formula  symmetry  case  method  calculated band gap [eV]
Pd2Zn5  -  (100) film, about 13 Å thick, with Mg for the outermost Zn  GAM  0.0
Hf2Si  -  thin (100)-oriented layer, slab thickness of about 10 Å  r²SCAN  0.0
tetragonal Ag2MgGeS4(100)  No. 82  film thickness 8.5 Å  r2SCAN+rVV10  1.7
In5Cl3I2  C2/m  (100) surface, 12.7 Å film  HSE03  2.4